Calculated properties

Q: What does r²SCAN give for an O atom (bonded to 3 In and 1 Zn; 2.77 Å from the defect) at an O vacancy holding two H (charge +2; as one H on metal and a hydroxyl; the missing O was bonded to 3 In and 1 Zn; nearest metals In at 1.8 Å, Zn at 2.0 Å, In at 2.4 Å, In at 2.6 Å and Ga at 3.5 Å) in amorphous InGaZnO4 (a-InGaZnO4) (remark: not checked against measurements; a learned potential made the glass; includes a lasting rearrangement of the glass; without the cell's charged background, about 0.2 eV higher per unit of positive charge; with the core hole its sign may differ)?
A: The initial-state contribution to the O 1s binding energy shift from the average over O atoms in the defect-free film is 0.55 eV and the O 1s binding energy shift in the initial-state approximation, relative to the same atom without the defect is 0.43 eV.